Computed values

* RhScSb (space group Pnma): r²SCAN L* 73, redness (a*) -2, colour coordinate b* 1, C* 2
* Ga$_2$Ti$_4$CN (space group P$\bar{3}$m1): r²SCAN L* 78, redness (a*) -4, colour coordinate b* 7, C* 8
* RuWV$_2$ (space group Fm$\bar{3}$m): r²SCAN L* 83, redness (a*) 0.00, colour coordinate b* -1, C* 1
* Al$_3$PtY (space group Pnma): r²SCAN L* 76, redness (a*) 2, colour coordinate b* 4, C* 5
* Sn$_2$ZnPt$_2$RhY$_3$ (space group Amm2): r²SCAN L* 74, redness (a*) 0.00, colour coordinate b* -1, C* 1
* Ti2GeSi (space group Amm2): r²SCAN L* 76, redness (a*) -1, colour coordinate b* 7, C* 8
* Ti8In4BN3 (space group P-3m1): r²SCAN L* 77, redness (a*) -1, colour coordinate b* 2, C* 2
* Au$_3$Ag$_8$ (space group C2/m): r²SCAN L* 97, redness (a*) -7, colour coordinate b* 16, C* 18
* AlRhSc$_2$ (space group P4/mmm): r²SCAN L* 75, redness (a*) 1, colour coordinate b* 2, C* 2
* Ra5HO4 (space group C2/m): r²SCAN L* 28, redness (a*) -5, colour coordinate b* -13, C* 14
* Y2Pd3Ge2 (space group C2/m): r²SCAN L* 74, redness (a*) 3, colour coordinate b* 0.00, C* 3
* Pd9CuGa2 (space group P4/mmm): r²SCAN L* 84, redness (a*) -2, colour coordinate b* 6, C* 6
* Zn$_3$MgBa (space group P4$_2$/mmc): r²SCAN L* 83, redness (a*) -2, colour coordinate b* -1, C* 2
* HgPa (space group P$\bar{6}$m2): r²SCAN L* 82, redness (a*) 5, colour coordinate b* -1, C* 5
* Ta$_2$AgO$_6$ (space group P4/mmm): r²SCAN L* 39, redness (a*) 5, colour coordinate b* -7, C* 9
* Sn$_4$IrRh$_3$Ba$_2$ (space group P$\bar{4}$m2): r²SCAN L* 78, redness (a*) -4, colour coordinate b* 8, C* 8
* shandite-type Sn$_2$Ni$_3$S$_2$ (space group R$\bar{3}$m): r²SCAN L* 75, redness (a*) 3, colour coordinate b* 5, C* 6
* Pd7SnBi2As2 (space group I4/mmm): r²SCAN L* 86, redness (a*) 0.00, colour coordinate b* 5, C* 5
* Ir$_2$Zr$_2$Mg (space group P4/mbm): r²SCAN L* 74, redness (a*) 0.00, colour coordinate b* -4, C* 4
* SnCaSe$_2$F (space group P4/nmm): r2SCAN+rVV10 L* 47, redness (a*) 8, colour coordinate b* -19, C* 20
* GaIrNb$_{14}$ (space group Cmmm): r²SCAN L* 83, redness (a*) 1, colour coordinate b* 6, C* 6
* Ru2Rh3Pt4 (space group C2/m): r²SCAN L* 91, redness (a*) -1, colour coordinate b* 2, C* 2
* La$_2$Sb$_2$TeS (space group P4mm): r2SCAN+rVV10 L* 62, redness (a*) 2, colour coordinate b* -2, C* 3
* Pd$_5$TaP (space group P4/mmm): r²SCAN L* 80, redness (a*) 2, colour coordinate b* 7, C* 7